crystal & space group & system & functional & remark & result & measured \\
\hline
Ba$_3$InO & Pm$\bar{3}$m, cubic & biaxially strained by +1% in the (001) plane & PBEsol & - & density of states N(E) averaged over approximately E$_F$ ± 0.2 eV 0.941 states/eV per atom; unscreened plasma energy averaged over polarisation directions 3.277 eV; intraband plasma frequency ω$_p$ (E ∥ ab) 3.262 eV; Drude plasma frequency for light polarized along c 3.308 eV; orientationally averaged ρλ figure of merit 16.28 10⁻¹⁶ Ω m²; ab-plane ρ × λ 16.39 10⁻¹⁶ Ω m² & - \\
MnPbO$_3$ & R$\bar{3}$, rhombohedral & - & HSE06 & doubtful: it relaxed to a cell whose proportions differ from the given one's by over 8% & ΔH$_f$ -1.49 eV atom⁻¹ & - \\
Zr$_3$N$_2$ & R3m, rhombohedral & - & PBEsol & - & ρλ along the c-axis 14.30 10⁻¹⁶ Ω m² & - \\
HfFeIrTl & F$\bar{4}$3m, cubic & - & HSE06 & doubtful & theoretical electronic band gap 0.42 eV & - \\
Ti4AgInN2 & P-6m2 & - & PET-OMat-S (machine-learned potential) & - & ΔH$_f$ -1.03 eV atom⁻¹ & - \\
VMoN$_2$ & P$\bar{3}$m1, trigonal & - & PBEsol & - & resistivity ρ at 300 K 16.6 micro-ohm cm & - \\
Ga3AlP2Sb2 & R3m & - & LDA & without LO-TO splitting & highest phonon wavenumber at q = 0 (without LO–TO splitting) 434 cm⁻¹ & - \\
NbW3 & Fm-3m & - & LDA & - & density of states N(E) averaged over approximately E$_F$ ± 0.2 eV 0.408 states/eV per atom; mean Fermi velocity ⟨v$_F$⟩ 8.127 10⁵ m/s; Voigt–Reuss–Hill shear modulus 134.2 GPa; VRH Young's modulus 350.5 GPa; C$_{11}$ 515.1 GPa; C$_{12}$ 192.5 GPa & - \\
SrMgGe & Pnma, orthorhombic & - & PET-OMAD-S (machine-learned potential) & - & B$_0$ 40 GPa & - \\
YZrZnCd & I4/mmm, tetragonal & - & r2SCAN & - & cell volume per atom 22.1 Å3/atom & - \\
scheelite-type barium tungsten oxide & I4$_1$/a, tetragonal & - & G0W0+BSE & - & exciton binding energy (lowest direct state) 2.055 eV; E$_X$ (lowest bright state) 5.835 eV; BSE refractive index at 589 nm 1.845 & refractive index = 1.84 (tetragonal, at 1064 nm) \\
Ga$_2$AlSb$_3$ & I$\bar{4}$m2, tetragonal & - & r2SCAN & - & length of lattice vector a 4.355 Å; c 18.41 Å; calculated density 5.057 g/cm³; average nearest-neighbor distance 2.662 Å; minimum distance from Sb to its nearest neighbors 2.659 Å; distance from antimony to the furthest atom in its first coordination sphere 2.670 Å & - \\